DFT results

When Ti5Si [Cmmm, No. 65] is calculated with r2SCAN+SOC, the V/N is 16 Å3/atom.
We ran PBEsol+DMFT on Ta2V2CN3 [Pm, No. 6] and found that its maximum dynamically screened moment of a d shell in the paramagnetic state is 0.194 μ_B, its maximum instantaneous local moment of a d shell is 1.704 μ_B and its QP mass enhancement is 1.188.
We ran r2SCAN+rVV10 on K2MnCl5Br [I4mm, No. 107] (remark: doubtful) and found that its hole conductivity effective mass (directional harmonic mean) is 1.101 m0.
We ran PBEsol+DMFT on InZrPd2 [P4/mmm] and found that its maximum dynamically screened moment of a d shell in the paramagnetic state is 0.014 μ_B, its maximum instantaneous local moment of a d shell is 0.771 μ_B and its QP mass enhancement is 1.012.